Within r2SCAN-D4//ωB97X-D3(BJ), the SiF(SH)⁺ + F + 2e⁻ channel in electron ionization of gaseous SiF2(SH) (remark: not checked against measurements) is found to have a thermochemical threshold energy at 0 K of 14.01 eV.

Within DFT (r2SCAN), an O atom (bonded to 1 Ga and 2 Zn; to 1 In, 1 Ga and 1 Zn without the defect; 3.14 Å from the defect) at interstitial H (charge -1; as a hydroxyl; nearest metals Zn at 2.4 Å, Zn at 2.5 Å, Zn at 2.6 Å, In at 3.1 Å and Ga at 3.3 Å) in reduced-density amorphous InGaZnO4 (ρ = 5.24 g cm⁻³) (remark: such values missed their lab check; a learned potential made the glass; metals trap two of the electrons, and in HSE06 such forms are almost never as stable as charge +1; includes a lasting rearrangement of the glass) is found to have a quadrupole coupling C_Q of ¹⁷O of 5.52 MHz and a field-gradient asymmetry η of 0.40.

Within PBE0-D3(BJ)//ωB97X-D3(BJ), the process CaI2(g) + e⁻ → CaI(g) + I⁺(g) + 2e⁻ (remark: not checked against measurements) is found to have a thermochemical threshold energy at 0 K of 14.00 eV.

Within r2SCAN+rVV10, Rh(111) with adsorbed WF6 and no other surface species or termination layer (coverage 1.01 per nm², intact) is found to have a deformation energy of the surface of 0.13 eV, a deformation energy of the adsorbate of 4.56 eV, an interaction energy of the deformed adsorbate and surface of -5.45 eV and a nonlocal dispersion term of the adsorption energy of -0.58 eV.

H(ads) as an atomic adsorbate on Si-terminated CoSi2(111) was studied in r2SCAN+rVV10//rev-vdW-DF2 (remark: the same calculation in rev-vdW-DF2 missed its lab check), where its formation energy (against H2(g)) equals -0.50 eV.

Zn/Sn co-substituted wurtzite GaN with cation-site fractions of 16.7% Zn and 16.7% Sn (stress-free, one quasi-random Ga32Zn8Sn8N48 cell) was studied in r2SCAN+rVV10, where its effective coordination number of N equals 3.9 and its mean bond length of N equals 1.978 Å.

Within B3LYP-D4/C-PCM with 12 explicit outer waters, [WO2(C6H5O7)(OH)]²⁻ dissolved in water (octahedral, singlet, ligand bound by 1 alcohol O and 2 carboxyl O, protonated at carboxyl O; ligand, in any protonation state: citrate) is found to have a mean bond length from W to the ligand's alcohol O of 1.957 Å, a mean bond length from W to the ligand's carboxyl O of 2.256 Å, a mean bond length from W to oxo of 1.750 Å, a mean bond length from W to hydroxide of 1.934 Å, a number of hydrogen bonds donated to the outer waters of 0.00 and a number of hydrogen bonds accepted from the outer waters of 10.

Within rev-vdW-DF2, N on S's site beside N on S's site in the same plane in free-standing monolayer 2H-MoS2 (remark: not checked against measurements) is found to have a binding energy (positive if they attract) (between neutral defects) of 0.26 eV.

Within RPBE//rev-vdW-DF2, the (0001) trigonal Ni-Al compound Ni2Al3 surface (P-3m1) (outer planes as cut: Ni/Al/Ni/Al at depths of 0.0/0.7/1.4/2.4 Å, axes: 4.0 × 4.0 × 4.9 Å) (remark: not checked against measurements) is found to have a surface energy (at mid-range chemical potentials) of 2.50 J/m².

C on O's site (2.2 Å into the monoclinic HfO2(010) from the electrode's outer plane; nearest its centre are C at 0.0 Å, Ti at 2.0 Å and Hf at 2.1 Å) in a stack of TiN(001)–monoclinic HfO2(010)–TiN(001) sandwich structure was studied in PBEsol on r2SCAN geometries (remark: atoms' shifts narrowly missed their lab check; one small model of the interface; the stack has a lower, rebuilt form; includes a wider rearrangement of the stack), where its initial-state O 1s binding-energy shift caused by the defect (one atom 3.3 Å from the defect's centre) equals -0.32 eV, its initial-state Ti 2p binding-energy shift caused by the defect (one atom 3.6 Å from the defect's centre) equals 0.13 eV and its initial-state O 1s binding-energy shift caused by the defect (one atom 3.6 Å from the defect's centre) equals 0.50 eV.

Within r2SCAN+rVV10, NEt3 adsorbed on bare RuO2(110) (coverage 0.85 per nm², intact) (remark: this method missed its lab check; the slab's magnetism is unchecked; the slab's magnetism is probably much exaggerated) is found to have an adsorption energy (negative if bound) of -1.85 eV.

An N atom (bonded to 2 C and Hf) of intact adsorbed Hf(NEtMe)4 on hydroxylated monoclinic HfO2(-111), with 2.3 terminal OH and 2.3 bridging OH per nm² (coverage 0.76 per nm²) was studied in HSE06 ΔSCF on r2SCAN+rVV10 geometries (remark: its lab check passed, but had no case like this), where its core-level N 1s binding energy (from the vacuum level of the adsorbate-free surface, calibrated to one measured line) equals 402.34 eV.